## Mn at the coincidence interface of Ru(0001) with O-terminated α-quartz SiO2(0001), one solute atom per 0.82 nm², matched at 13:4 surface cells, rotated by 13.9°, SiO2 strained by -0.9% and -0.9%
DFT-r2SCAN results
remark: this method missed its lab check; an idealized interface, with no sites tried inside the SiO2; the fracture surfaces are metastable; the bare oxygen-rich face may have a lower form
change in Griffith work of interfacial separation per solute atom (Rice-Wang, negative if embrittling), solute on the ruthenium fracture surface: 0.92 eV
W_sep(segregated) − W_sep(clean), solute on the Ru free surface: 0.18 J/m^2